Simulation summary

Crystal; Case; Method; Remark; Result
unsupported (001) nanosheet comprising 6 cationic layers of orthorhombic Pca21-HfO₂; clean slab at -3% equibiaxial strain, polar axis along [001], surfaces named for the initial (as-cut) polarization direction; one-shot HSE06 on r2SCAN+rVV10 orbitals and geometries; "not checked against measurements; the film left that phase as it relaxed, and what it became depends on the search; the k-mesh can miss a band edge"; "ionization energy at the positive polar face 8.55 eV; ionization energy of the negative polar surface 8.56 eV; depth of the conduction band minimum below the vacuum level of the positive polar face 2.95 eV; electron affinity (EA) on the face with negative polarisation charge 2.96 eV; computed band-gap energy (counting any surface states) 5.60 eV"
unsupported (001) nanosheet comprising 6 cationic layers of t-ZrO₂ (P42/nmc); indices referred to a 3.6 × 3.6 × 5.2 Å cell, 1 O adsorbed as peroxide per 26 Å² surface cell on each side; one-shot HSE06 on r2SCAN+rVV10 orbitals and geometries; "not checked against measurements; the k-mesh can miss a band edge"; "ionisation energy (mean of both faces) 8.20 eV; E_ea averaged over the two sides 3.08 eV; computed band-gap energy (counting any surface states) 5.12 eV"
m-Hf₀.₅Zr₀.₅O₂ (1̄01) slab in vacuum (P21/c, 8 cation layers); Hf and Zr on alternating planes, each surface covered with 1 NH₃ per 35 Å² cell; one-shot HSE06 on r2SCAN+rVV10 orbitals and geometries; "this method missed its lab check; sensitive to the arrangement of H; the k-mesh can miss a band edge"; E_vac − E_VBM(bulk) averaged over both surfaces 5.22 eV
free-standing (210)-cut slab of Pbca TiO₂ (brookite) containing 2 layers of metal atoms; indices in the a, b, c = 9.2, 5.4, 5.1 Å setting, adsorbate-free; r2SCAN+rVV10; "the same calculation in HSE06 missed its lab check; the k-mesh can miss a band edge"; E_vac − E_VBM(bulk) averaged over both surfaces 7.29 eV
free-standing (110) film of 16 cation layers cut from zinc blende (F-43m) AlN; indices in the a, b, c = 4.4, 4.4, 4.4 Å setting, adsorbate-free; r2SCAN+rVV10; "not checked against measurements; the k-mesh can miss a band edge"; "ionisation energy (mean of both faces) 5.87 eV; E_ea averaged over the two sides 2.58 eV; computed band-gap energy (counting any surface states) 3.28 eV"